## AlP (F-43m) at a substitutional Ge doping level of 7.6×10²⁰ cm⁻³ (Al-site dopant fraction x = 3.12%), periodic neutral impurities, r2SCAN lattice of the undoped host, spin-orbit coupling neglected
HSE06 on r²SCAN geometries results
remark: not checked against measurements; its carriers are neither clearly free nor bound
CBM weight on Ge: 3.2 %
difference in conduction band edge energy between spin channels (minority minus majority): 0.049 eV